Relaxed structures from a DFT study of Si on Al's site at the As core of the 90° Shockley partial in AlAs (F-43m)

They can include metastable forms and reference structures, such as a clean host or a free molecule. Learned potentials proposed many of the starting structures, and made any amorphous part.

The defect in the dipole's cell (Al287As288Si, charge -3), relaxed in r2SCAN:
576
Lattice="19.6482 -19.728 0.0167 22.0094 19.728 -0.0284 0 0 16.0645" pbc="T T T"
As 20.409 -16.879 0.013
Al 22.701 -16.032 0.017
As 15.591 -13.714 0.01
As 22.615 -13.567 0.008
Al 17.924 -12.826 0.012
As 10.976 -10.278 0.015
As 17.949 -10.34 0.009
Al 20.276 -9.488 0.007
As 20.344 -7.018 0.009
Al 22.668 -6.169 0.006
Al 29.563 -6.173 -0.003
Al 8.621 -6.125 0.016
As 8.535 -3.667 0.021
As 15.862 -3.712 -0.001
As 22.808 -3.707 0.011
Al 3.838 -2.863 0.014
Al 18.225 -2.889 0.008
Al 25.136 -2.857 0.008
As 18.58 -0.444 0.003
As 25.409 -0.403 0.02
Al 34.572 0.226 0.014
Al 1.126 0.39 0.02
Al 7.944 0.409 0.04
Al 20.903 0.407 0.007
Al 27.735 0.442 0.027
As 21.174 2.862 0.002
As 28.112 2.89 0.01
Al 16.676 3.747 -0.003
Al 23.503 3.703 0.009
Al 30.484 3.7 0.011
As 16.748 6.188 -0.005
As 23.623 6.164 -0.002
As 30.588 6.17 0
Al 19.046 6.99 -0.007
Al 25.952 6.992 0.004
Al 32.947 6.952 -0.004
As 19.075 9.438 -0.009
As 25.997 9.456 -0.005
Al 21.377 10.271 -0.011
Al 28.324 10.286 -0.002
As 21.348 12.722 -0.014
As 28.309 12.751 -0.011
Al 23.65 13.563 -0.015
As 23.548 16.014 -0.018
Al 18.964 16.905 -0.022
As 38.104 -0.467 0.083
As 3.474 -0.417 0.08
Al 13.97 0.613 0.259
Al 11.648 0.612 1.368
As 12.271 -3.588 1.861
Al 31.154 0.405 1.922
Al 39.386 0.352 1.933
As 10.953 2.939 1.923
As 16.935 -16.912 2.012
Al 19.238 -16.052 2.012
As 19.148 -13.586 2.015
As 26.055 -13.512 1.99
Al 14.451 -12.811 2.012
Al 21.459 -12.749 2.013
As 14.47 -10.315 2.009
As 21.452 -10.286 2.012
As 28.336 -10.252 1.991
Al 16.805 -9.479 2.015
Al 30.648 -9.484 2
Al 9.826 -9.407 2.029
Al 23.76 -9.437 2.011
As 30.651 -7.05 2.001
As 16.865 -7.003 2.022
As 23.817 -6.98 2.01
As 9.85 -6.911 2.021
Al 32.968 -6.336 1.99
Al 19.205 -6.178 2.018
Al 12.203 -6.077 1.952
Al 26.132 -6.144 2.004
As 32.964 -3.928 1.962
As 5.055 -3.665 2.03
As 19.347 -3.714 2.028
As 26.261 -3.689 2.005
Al 35.192 -3.032 2.035
Al 21.692 -2.869 2.024
Al 28.585 -2.865 1.998
Al 14.713 -2.832 1.989
As 21.993 -0.416 2.039
As 28.837 -0.411 2.03
Al 17.539 0.392 2.038
As 31.679 2.828 1.998
As 4.215 2.873 2.004
As 17.751 2.855 2.006
As 24.645 2.882 2.023
Al 34.112 3.567 1.991
Al 20.053 3.692 2.013
Al 27.005 3.698 2.047
Al 6.474 3.766 1.966
Al 13.219 3.8 1.969
As 34.115 6.073 2.002
As 13.284 6.238 1.996
As 20.169 6.151 2.003
As 27.11 6.169 2.018
Al 8.702 7.035 1.956
Al 15.597 6.984 2
Al 22.479 6.992 2.006
Al 29.457 6.978 2.033
As 15.616 9.425 1.999
As 22.526 9.452 2.001
As 29.505 9.463 2.01
Al 17.914 10.245 1.994
Al 24.84 10.293 2.002
As 17.894 12.694 1.992
As 24.826 12.754 1.998
Al 20.186 13.538 1.993
Al 27.143 13.6 2
As 20.075 15.979 1.982
Al 22.356 16.839 1.987
As 22.073 19.288 2.011
Al 7.376 -2.786 2.063
As 15.264 -0.433 2.067
Al 4.664 0.428 2.062
Al 24.339 0.428 2.05
As 7.047 -0.335 2.183
As 34.706 -0.637 2.359
As 32.479 -0.628 3.685
As 11.791 -0.392 3.679
Al 11.212 -2.768 3.931
As 20.423 -16.857 4.029
Al 22.723 -16.022 4.031
As 15.673 -13.578 4.023
As 22.624 -13.56 4.022
Al 17.995 -12.755 4.025
Al 24.922 -12.719 4.015
As 10.986 -10.284 4.03
As 17.985 -10.289 4.022
As 24.904 -10.261 4.016
Al 20.307 -9.46 4.022
Al 13.317 -9.428 4.011
Al 27.209 -9.435 4.005
As 20.367 -6.997 4.021
As 27.245 -6.986 4.011
As 13.347 -6.931 3.993
Al 22.688 -6.152 4.019
Al 29.556 -6.188 4.011
Al 15.708 -6.143 4.028
Al 8.695 -6.008 4.032
As 36.355 -3.807 4.033
As 15.812 -3.673 4.041
As 22.837 -3.696 4.02
As 29.621 -3.744 4.015
As 8.73 -3.491 4.041
Al 31.938 -3.023 3.963
Al 3.816 -2.867 4.029
Al 18.197 -2.871 4.032
Al 25.168 -2.848 4.027
As 3.486 -0.415 4.032
As 25.497 -0.403 4.038
As 38.37 -0.436 4.004
Al 1.164 0.42 4.022
Al 14.085 0.385 4.04
Al 36.077 0.432 4.045
As 28.184 2.846 4.044
As 35.458 2.846 3.98
As 14.306 2.862 3.964
As 21.178 2.867 4.023
As 7.55 3.025 4.003
Al 16.606 3.676 4.002
Al 23.505 3.712 4.026
Al 37.789 3.682 3.986
Al 9.85 3.799 3.952
As 16.713 6.135 4.005
As 30.63 6.096 4.036
As 9.847 6.247 3.957
As 23.629 6.177 4.014
Al 32.97 6.946 4.013
Al 12.146 7.034 3.999
Al 19.017 6.964 4.006
Al 25.957 7.015 4.016
As 19.057 9.419 4
As 12.15 9.471 4
As 26.018 9.486 4.008
Al 14.468 10.227 4.006
Al 21.36 10.262 4.006
Al 28.349 10.333 4.008
As 14.464 12.662 4.004
As 21.337 12.716 4.003
As 28.37 12.818 4.002
Al 16.756 13.484 4.012
Al 23.638 13.559 4.003
As 23.53 16.012 3.999
Al 18.95 16.833 3.994
As 18.551 -0.425 4.096
Al 20.884 0.411 4.059
Al 27.885 0.373 4.143
Al 30.59 3.593 4.058
Al 8.059 0.629 4.271
Al 10.373 0.615 5.386
As 10.966 2.953 5.94
As 16.951 -16.862 6.048
Al 19.267 -16.036 6.047
As 19.163 -13.57 6.04
As 26.055 -13.507 6.04
Al 14.497 -12.756 6.033
Al 21.473 -12.742 6.036
As 14.49 -10.276 6.02
As 21.457 -10.278 6.032
As 28.346 -10.247 6.013
Al 16.826 -9.461 6.03
Al 30.655 -9.456 6.023
Al 9.827 -9.408 6.033
Al 23.765 -9.433 6.022
As 16.881 -6.994 6.025
As 23.82 -6.976 6.027
As 30.668 -7.017 6.025
As 9.849 -6.913 6.036
Al 19.22 -6.173 6.029
Al 32.977 -6.249 6.026
Al 12.2 -6.077 6.023
Al 26.135 -6.143 6.022
As 32.978 -3.812 6.025
As 5.03 -3.693 6.027
As 19.363 -3.715 6.026
As 26.274 -3.695 6.026
As 12.26 -3.585 6.025
Al 21.708 -2.872 6.029
Al 35.224 -2.909 6.025
Al 7.34 -2.804 6.033
Al 28.581 -2.8 6.025
As 29.197 -0.451 6.026
As 22.033 -0.424 6.037
As 35.066 -0.439 6.025
Al 32.698 0.337 6.023
Al 24.363 0.423 6.029
Al 39.416 0.416 6.031
As 31.929 2.741 6.021
As 4.202 2.884 6.035
As 17.72 2.853 6.019
As 24.654 2.883 6.024
Al 34.266 3.641 6.019
Al 13.254 3.738 5.98
Al 20.033 3.686 6.019
Al 27.012 3.707 6.021
Al 6.473 3.769 6.037
As 20.157 6.149 6.016
As 34.178 6.125 6.014
As 13.278 6.192 5.996
As 27.111 6.178 6.017
Al 8.708 7.033 5.977
Al 15.586 6.97 6.01
Al 22.469 6.987 6.015
Al 29.459 6.984 6.014
As 15.614 9.414 6.009
As 22.518 9.447 6.012
As 29.505 9.468 6.011
Al 17.917 10.228 6.012
Al 24.832 10.285 6.011
As 17.906 12.671 6.01
As 24.815 12.743 6.008
Al 20.188 13.544 6.012
Al 27.131 13.582 6.003
As 20.091 15.998 6.011
Al 22.371 16.851 6.014
As 22.105 19.311 6.025
Al 14.672 -2.808 6.068
As 6.778 -0.403 6.105
Al 4.508 0.424 6.074
Al 17.358 0.404 6.085
As 14.975 -0.357 6.194
As 10.234 -0.403 7.682
Al 10.852 -2.786 7.939
Al 27.882 0.372 7.908
As 22.621 -13.559 8.05
Al 24.909 -12.689 8.037
As 10.983 -10.28 8.043
As 17.982 -10.283 8.045
As 24.899 -10.24 8.035
Al 13.324 -9.455 8.035
Al 20.306 -9.457 8.042
Al 27.209 -9.43 8.022
As 13.376 -6.975 8.011
As 20.362 -6.994 8.042
As 27.246 -6.982 8.031
Al 15.728 -6.168 8.036
Al 22.686 -6.154 8.037
Al 29.556 -6.185 8.036
Al 8.622 -6.122 8.046
As 36.352 -3.81 8.018
As 15.863 -3.708 8.032
As 22.831 -3.696 8.041
As 29.622 -3.742 8.035
Al 18.227 -2.887 8.038
Al 25.164 -2.848 8.026
As 18.575 -0.442 8.031
As 25.494 -0.403 8.02
Al 20.896 0.409 8.025
Al 36.075 0.433 8.004
As 28.183 2.847 7.999
As 7.615 2.889 8.018
As 21.169 2.865 8.026
As 14.387 3.016 8.015
Al 30.589 3.593 7.982
Al 23.497 3.707 8.02
Al 9.868 3.784 7.955
Al 16.672 3.751 8.028
As 30.628 6.098 7.995
As 9.842 6.23 7.983
As 16.744 6.193 8.023
As 23.618 6.169 8.022
Al 32.967 6.948 8.013
Al 12.148 7.009 8.004
Al 19.042 6.994 8.027
Al 25.946 7 8.018
As 19.072 9.442 8.026
As 12.149 9.452 8.01
As 25.995 9.463 8.019
Al 14.465 10.218 8.013
Al 21.373 10.275 8.021
Al 28.322 10.293 8.015
As 14.462 12.655 8.014
As 21.348 12.727 8.019
As 28.308 12.757 8.016
Al 16.753 13.48 8.009
Al 23.65 13.567 8.02
As 23.549 16.019 8.022
Al 18.946 16.831 8.026
As 20.416 -16.859 8.07
Al 22.711 -16.024 8.062
As 15.671 -13.572 8.052
Al 17.994 -12.752 8.052
As 8.534 -3.665 8.054
Al 31.938 -3.022 8.087
Al 3.841 -2.86 8.051
As 3.501 -0.411 8.12
As 38.367 -0.438 8.056
Al 1.172 0.419 8.084
Al 7.943 0.412 8.077
As 35.459 2.848 8.059
Al 37.79 3.687 8.051
Al 13.968 0.614 8.292
As 32.478 -0.628 8.362
Al 11.648 0.613 9.402
As 34.703 -0.637 9.688
As 12.271 -3.587 9.895
As 26.055 -13.512 10.029
As 28.336 -10.252 10.029
Al 30.648 -9.484 10.037
Al 23.76 -9.437 10.049
As 30.651 -7.05 10.043
As 23.817 -6.98 10.047
Al 12.203 -6.076 9.988
Al 26.131 -6.144 10.04
As 26.261 -3.689 10.045
Al 35.192 -3.031 10.015
Al 21.692 -2.87 10.044
Al 14.713 -2.833 10.023
As 21.992 -0.416 10.046
As 28.836 -0.412 10.02
Al 24.339 0.428 10.013
As 31.678 2.828 10.041
As 4.215 2.873 10.05
As 10.953 2.94 9.956
As 17.751 2.854 10.034
As 24.644 2.882 10.022
Al 34.111 3.567 10.046
Al 20.053 3.692 10.04
Al 27.004 3.697 9.996
Al 6.474 3.766 10.005
Al 13.219 3.8 10.002
As 34.114 6.073 10.023
As 13.283 6.238 10.029
As 20.169 6.151 10.034
As 27.11 6.169 10.016
Al 8.702 7.035 9.992
Al 15.597 6.984 10.03
Al 22.479 6.992 10.033
Al 29.457 6.977 10
As 15.616 9.425 10.025
As 22.526 9.452 10.03
As 29.505 9.463 10.014
Al 17.914 10.245 10.032
Al 24.84 10.292 10.029
As 17.895 12.694 10.03
As 24.826 12.754 10.031
Al 20.186 13.538 10.028
Al 27.143 13.6 10.03
As 20.075 15.979 10.036
Al 22.356 16.839 10.031
As 22.074 19.288 10.033
As 16.935 -16.911 10.084
Al 19.238 -16.052 10.085
As 19.147 -13.586 10.063
Al 14.451 -12.812 10.066
Al 21.459 -12.749 10.059
As 14.47 -10.315 10.052
As 21.451 -10.286 10.051
Al 16.805 -9.479 10.057
Al 9.826 -9.407 10.052
As 16.865 -7.003 10.058
As 9.85 -6.911 10.051
Al 32.968 -6.336 10.06
Al 19.205 -6.178 10.052
As 32.964 -3.929 10.087
As 5.055 -3.665 10.066
As 19.347 -3.714 10.058
Al 28.585 -2.865 10.052
Al 7.375 -2.786 10.097
As 15.264 -0.433 10.099
Al 4.663 0.428 10.115
Al 17.539 0.392 10.068
Al 31.153 0.404 10.125
Al 39.387 0.353 10.124
As 7.047 -0.336 10.222
As 11.792 -0.392 11.712
Al 27.21 -9.43 12.041
As 27.25 -6.977 12.05
As 13.345 -6.937 12.03
Al 29.563 -6.177 12.05
Al 25.14 -2.857 12.045
Al 11.212 -2.768 11.964
As 38.109 -0.466 11.978
As 25.412 -0.404 12.039
Al 34.569 0.226 12.034
Al 27.736 0.442 12.024
As 14.308 2.861 11.995
As 21.183 2.864 12.047
As 28.112 2.889 12.033
As 7.555 3.022 12.037
Al 16.61 3.672 12.033
Al 23.51 3.708 12.037
Al 30.484 3.698 12.028
Al 9.853 3.797 11.986
As 16.716 6.13 12.033
As 9.848 6.244 11.992
As 23.634 6.172 12.037
As 30.589 6.167 12.031
Al 32.949 6.949 12.03
Al 12.146 7.028 12.033
Al 19.02 6.959 12.04
Al 25.963 7.007 12.03
As 19.061 9.414 12.035
As 12.149 9.464 12.035
As 26.02 9.479 12.032
Al 14.472 10.196 12.042
Al 21.364 10.258 12.038
Al 28.351 10.326 12.025
As 14.471 12.624 12.045
As 21.337 12.711 12.037
As 28.37 12.812 12.029
Al 16.744 13.473 12.047
Al 23.638 13.556 12.037
As 23.529 16.007 12.039
Al 18.968 16.907 12.042
As 20.416 -16.876 12.085
Al 22.713 -16.03 12.077
As 15.592 -13.72 12.065
As 22.618 -13.567 12.064
Al 17.924 -12.83 12.066
Al 24.917 -12.721 12.053
As 10.979 -10.282 12.058
As 17.951 -10.345 12.058
As 24.904 -10.261 12.052
Al 20.277 -9.491 12.056
Al 13.311 -9.437 12.051
As 20.349 -7.022 12.054
Al 22.67 -6.166 12.051
Al 15.704 -6.149 12.064
Al 8.695 -6.011 12.063
As 36.344 -3.8 12.084
As 15.811 -3.677 12.074
As 22.814 -3.707 12.051
As 29.658 -3.724 12.07
As 8.73 -3.494 12.074
Al 3.812 -2.87 12.066
Al 18.196 -2.874 12.062
Al 31.961 -2.908 12.058
As 32.183 -0.463 12.12
As 3.459 -0.42 12.073
As 18.556 -0.427 12.123
Al 1.117 0.392 12.087
Al 14.087 0.385 12.074
Al 20.891 0.408 12.077
As 35.205 2.675 12.063
Al 37.641 3.483 12.054
Al 8.059 0.626 12.31
Al 10.374 0.612 13.42
As 28.351 -10.241 14.045
As 10.97 2.95 13.972
Al 13.256 3.733 14.013
As 20.164 6.143 14.048
As 34.087 6.076 14.046
As 13.28 6.185 14.028
As 27.101 6.185 14.049
Al 8.71 7.036 14.01
Al 15.592 6.953 14.042
Al 22.479 6.98 14.048
Al 29.441 7.009 14.046
As 15.622 9.391 14.041
As 22.523 9.44 14.045
As 29.497 9.485 14.043
Al 17.918 10.224 14.044
Al 24.839 10.275 14.043
As 17.904 12.669 14.043
As 24.817 12.733 14.041
Al 20.186 13.543 14.044
Al 27.133 13.572 14.036
As 20.079 15.982 14.044
Al 22.351 16.853 14.046
Al 19.188 -16.094 14.08
As 19.119 -13.621 14.072
As 26.058 -13.507 14.072
Al 14.432 -12.841 14.066
Al 21.435 -12.77 14.068
As 14.463 -10.339 14.052
As 21.436 -10.302 14.064
Al 16.797 -9.5 14.063
Al 30.662 -9.452 14.056
Al 9.824 -9.408 14.066
Al 23.747 -9.446 14.055
As 16.867 -7.025 14.057
As 23.804 -6.986 14.059
As 30.683 -7.004 14.057
As 9.848 -6.913 14.068
Al 33.004 -6.273 14.058
Al 19.204 -6.191 14.061
Al 12.199 -6.077 14.055
Al 26.119 -6.149 14.054
As 33.067 -3.813 14.057
As 5.032 -3.702 14.06
As 19.35 -3.729 14.059
As 26.236 -3.693 14.059
As 12.261 -3.585 14.057
Si 35.279 -2.964 14.057
Al 21.692 -2.88 14.061
Al 28.549 -2.858 14.057
Al 7.34 -2.807 14.065
Al 14.673 -2.808 14.101
As 35.638 -0.687 14.056
As 6.771 -0.407 14.138
As 22.015 -0.43 14.07
As 28.772 -0.404 14.058
Al 39.184 0.247 14.064
Al 4.498 0.415 14.106
Al 17.368 0.403 14.117
Al 24.333 0.433 14.061
Al 31.086 0.422 14.056
As 38.889 2.744 14.052
As 4.21 2.878 14.068
As 17.728 2.852 14.051
As 24.634 2.886 14.056
As 31.598 2.852 14.053
Al 34.019 3.574 14.051
Al 20.044 3.68 14.052
Al 26.978 3.72 14.053
Al 6.477 3.769 14.069
As 21.988 19.292 14.057
As 14.982 -0.358 14.226
As 10.235 -0.405 15.714
As 13.374 -6.981 16.039
As 36.341 -3.803 16.031
As 29.66 -3.721 16.044
Al 10.852 -2.788 15.971
As 32.185 -0.462 15.992
As 35.207 2.675 16.039
As 7.619 2.887 16.048
As 14.39 3.014 16.048
Al 37.642 3.488 16.046
Al 9.87 3.781 15.986
As 9.842 6.227 16.013
Al 12.148 7.002 16.035
As 12.148 9.444 16.04
Al 14.469 10.187 16.042
As 14.469 12.616 16.038
Al 16.742 13.469 16.038
Al 24.904 -12.691 16.063
As 24.898 -10.24 16.062
Al 13.318 -9.464 16.059
Al 27.21 -9.425 16.051
As 27.25 -6.973 16.057
Al 15.724 -6.173 16.065
Al 31.963 -2.906 16.056
